1. ZrTiMoCu (F-43m, #216), manganese-for-titanium substitution, 1 out of 8: vdW-DF2 density of electronic states g(E) within roughly 0.4 eV on either side of the Fermi level 0.860 states/eV per atom, spin polarisation of the electronic states near the Fermi level 3.16 %, net magnetic moment of the simulation cell (spin only) 3.881 Bohr magnetons, maximum local spin moment 3.017 Bohr magnetons
2. Co4NiCu (R3), Rh substituting for Co (next to 6 Co, 3 Cu and 3 Ni), 1 in 16: r²SCAN+rVV10 density of electronic states g(E) within roughly 0.4 eV on either side of the Fermi level 0.812 states/eV per atom, spin polarisation of the electronic states near the Fermi level -68.12 %, net magnetic moment of the simulation cell (spin only) 31.62 Bohr magnetons, maximum local spin moment 1.965 Bohr magnetons
3. Ba2RhBiN (P4/mmm), O substituting for N, 1 in 6: DFT (PBEsol) density of electronic states g(E) within roughly 0.4 eV on either side of the Fermi level 0.463 states/eV per atom
4. VW8(100) slab (I4/mmm, #139), thickness t = 4.7 Å: DFT (PBEsol) density of electronic states g(E) within roughly 0.2 eV on either side of the Fermi level 0.903 states/eV per atom
5. Hf3Ge (P1, #1), neutral hafnium self-interstitial, supercell size: 32 atoms: vdW-DF2 density of electronic states g(E) within roughly 0.4 eV on either side of the Fermi level 0.770 states/eV per atom
6. Fe9PtPdNi (Amm2, #38), neutral interstitial hydrogen, supercell size: 24 atoms: HSE06 hybrid DFT net magnetic moment of the simulation cell (spin only) 56.73 Bohr magnetons, maximum local spin moment 3.257 Bohr magnetons
7. Au7AgIn2Sn2 (C2/m, #12), germanium-for-tin substitution, 1 out of 4: HSE06 hybrid DFT (remark: doubtful: it includes the strain energy of another functional's geometry) substitutional energy 0.64 eV
8. Sr2Ag3Zn (Fmmm, #69), magnesium-for-zinc substitution, 1 out of 6: DFT (PBEsol) density of electronic states g(E) within roughly 0.4 eV on either side of the Fermi level 0.512 states/eV per atom